Simulation summary

Calculations on tetragonal K$_{2}$PtF$_{4}$ (I4/mmm, No. 139) (nonmagnetic calculation) with r2SCAN yield a ρ of 4.53 g/cm^3.